Calculated properties

pristine monoclinic ZrO$_{2}$($\bar{1}$11), surface Zr atom (bonded to 7 O; 1.4 Å below the adsorbate-free surface's top heavy atom) beside reacted ClF3 (split into ClF (on O and Zr) and 2 × F (on Zr)), at a coverage of 0.75/nm² | PBEsol ΔSCF on r2SCAN+rVV10 geometries (remark: its lab check passed, but had no case like this; its calibration, in a metal, may not carry over; other products may be lower; less sure for a transition metal in a compound) | Zr 3d5/2 binding energy (referenced to the vacuum level of the adsorbate-free surface, calibrated to one measured line): 186.45 eV